{"formula": "amorphous InGaZnO4 (cooled at 3 K/ps)", "case": "In atom (with a share of the trapped electrons; neighbours O at 2.04, 2.18, 2.23, 2.34 and 2.59 Å; nearest metal Zn at 2.65 Å; 2.31 Å from the defect) at an O vacancy (charge 0; the missing O was bonded to 1 In, 1 Ga and 2 Zn; nearest metals Zn at 1.4 Å, Zn at 1.7 Å, In at 2.3 Å, Ga at 2.7 Å and Ga at 3.1 Å)", "xc": "r²SCAN ΔSCF", "remark": "not checked against measurements; a learned potential made the glass; includes a lasting rearrangement of the glass", "In 3d chemical shift in binding energy, referenced to the average of all In sites in the defect-free film [eV]": -0.58}